Simulation summary

compound & symmetry & system & method & electron affinity χ [eV] & experiment \\
\hline
Y2CH2 & P-3m1 & (11-20) surface, 3.6 Å film & DFT (PBE) & 1.70 & - \\
CdI2-type PtSe2 & - & 2D sheet, thickness of 2 layers & DFT (PBE) & 4.58 & - \\
InCl & - & (001)-oriented slab, thickness of about 9 Å, with substitution of the outermost In by Ag & DFT (PBEsol) & 4.00 & - \\
TiO2-B & - & (100) facet, 5.9-Å-thick slab & HSE06 hybrid DFT & 4.03 & TiO2 (phase not stated): electron affinity = 4 eV \\